Calculated properties

Crystal, Symmetry, Case, Functional, Mean electron effective mass [m_e]
Ga2SeS, P3m1, "sheet, 3 layers", r2SCAN+D3(BJ), 0.44